Compound; Case; Method; Remark; Result
SiH2Cl adsorbed on Si-terminated tetragonal WSi2(112); -; rev-vdW-DF2; -; "shortest Si_ads–Si_surf distance 2.35 Å; largest Si-H bond length inside the adsorbate 1.50 Å; intra-adsorbate Si–Cl bond length 2.09 Å"
α-cristobalite SiO2(101) surface with 4.9 single silanol groups per nm²; band of the symmetric Mo-Cl stretch of Cl bonded to Mo (one mode per cell) at the reacting site before the step O-MoCl4* + NH3 → O-MoCl3(NH2)* + HCl (earlier: MoCl5 binds at O-H and loses Cl as HCl), 1.6 nm² surface cell; DFT (PBEsol); not checked against measurements; out-of-plane IR intensity per cell 25 km/mol
bare CoSi2(111) slab with a Si-Co-Si top trilayer; reaction MoO2Cl2 → MoO2Cl* + Cl*, surface cell area 1.10 nm²; RPBE//r2SCAN+rVV10; "not checked against measurements; other bonds change too"; ΔEr for forming the adsorbed products from the non-interacting reactants -1.03 eV
two-atom system of uncharged C and Pt in free space; for the lowest state found, signed by the polarity of the platinum end; scalar-relativistic r2SCAN; -; "μ(R = 0.5 Å) -0.49 D; μ(R = 0.6 Å) -2.86 D; μ(R = 0.7 Å) -5.27 D; μ(R = 0.8 Å) -3.80 D; μ(R = 0.9 Å) -2.74 D; μ(R = 1 Å) -1.81 D"
amorphous InGaZnO4 of low density (4.75 g/cm³); "In atom (bonded to 5 O; 3.43 Å from the defect) at an O vacancy holding one H (charge -1; as H on metal; the missing O was bonded to 2 In and 1 Ga; nearest metals Ga at 1.6 Å, In at 2.3 Å, Ga at 3.3 Å, In at 3.6 Å and In at 3.7 Å)"; HSE06 on r2SCAN geometries; "such values missed their lab check, which had only other elements; a learned potential made the glass; metals trap two of the electrons, and in HSE06 such forms are almost never as stable as charge +1"; C_Q (e²qQ/h) of ¹¹⁵In 84 MHz
amorphous In-Ga oxide (In:Ga = 1:2); "O atom (bonded to 2 In and 2 Ga; 3.73 Å from the defect) at interstitial H (charge +1; as a hydroxyl; nearest metals Ga at 2.4 Å, Ga at 2.4 Å, Ga at 2.7 Å, Ga at 2.8 Å and Ga at 3.0 Å)"; HSE06 on r2SCAN geometries; "such values missed their lab check; a learned potential made the glass; includes a lasting rearrangement of the glass"; C_Q (e²qQ/h) of ¹⁷O 3.75 MHz
near-interface Si dangling bond with three O back-bonds at SiO2/Si-strained Si0.75Ge0.25(001); 3.6 Å into the amorphous SiO2 from interface 2, total charge 0, reaction: Si-F + H2O → Si-OH + HF; hybrid DFT (HSE06); "one path at one site in one model; not checked against measurements"; "energy of the initial state with respect to a lone neutral passivated site and a free H2O molecule -0.05 eV; transition-state energy ETS referenced to the isolated neutral passivated dangling bond and H2O(g) 1.26 eV"
lone copper atom on a free-standing one-layer 1T-SnS2 membrane with one missing S atom in the top face; -; HSE06+rVV10 on r2SCAN+rVV10 geometries; not checked against measurements; "energy barrier for penetration through the sheet from above, measured from the landing site 1.10 eV; through-layer migration barrier for an atom landing on the lower face, relative to its landing site 1.69 eV"